Calculated properties

FeS in I-4m2
functional: GGA-PBE
density: 4.351 g/cm³
mean distance to the nearest neighbour: 2.217 Å
lattice constant a: 3.594 Å
lattice constant c: 5.193 Å
mean distance from the Fe site to its 4 nearest neighbours: 2.217 Å
experiment: FeS (troilite, P-62c): density = 4.7 g/cm³ (specific gravity of mineral)

Cl<sub>2</sub>Cs<sub>2</sub>F<sub>4</sub>Si in I4/mmm, -1% biaxial strain in the (110) plane
functional: HSE06@PBE
calculated smallest direct gap: 7.000 eV

Sb<sub>2</sub>Te<sub>3</sub> in R-3m, +1% biaxial strain in the (0001) plane
functional: PET-MAD-S 1.6+D3(BJ) (machine-learned potential)
lowest optical phonon at the zone centre (negative if imaginary): 50.18 cm⁻¹

ordered Na<sub>0.5</sub>Li<sub>0.5</sub>TaO<sub>3</sub> in R3
functional: SevenNet-l3i5 (machine-learned potential)
remark: without LO-TO splitting
top optical phonon: 904 cm-1

MoSnTe<sub>4</sub> in P3m1, at 4 GPa
functional: r²SCAN+rVV10
calculated band gap: 0.0 eV

ordered Sn<sub>0.125</sub>Si<sub>0.875</sub>C in Pm
functional: SevenNet-0 (machine-learned potential)
lowest optical phonon at the zone centre (negative if imaginary): 118.2 cm⁻¹

ordered In<sub>0.5</sub>Ga<sub>0.5</sub>S in P-6m2
functional: PBE+D3(BJ)
lowest optical phonon at the zone centre (negative if imaginary): 21.25 cm⁻¹

Ta2WTiSi4 in Pmm2
functional: TPSS
density of states within about 0.2 eV of the Fermi level: 0.432 states/eV per atom

Se<sub>4</sub>VZr, 2D sheet
functional: GGA-PBE
lattice constant a: 3.595 Å
lattice constant b: 6.237 Å
mean distance to the nearest neighbour: 2.575 Å
height between the outermost atoms: 3.246 Å
shortest distance from V to its first shell of neighbours: 2.547 Å
longest distance from V to its first shell of neighbours: 2.568 Å

BInN<sub>4</sub>Sc<sub>2</sub> in Cm
functional: GGA-PBEsol
mean electron mass: 0.19 m_e

ordered Hf<sub>0.75</sub>Zr<sub>0.25</sub>S<sub>2</sub> in P-4m2
functional: GGA-PBE
volume: 21 Å³/atom

BiSbTe3, sheet
functional: GGA-PBEsol
ionization energy: 5.3 eV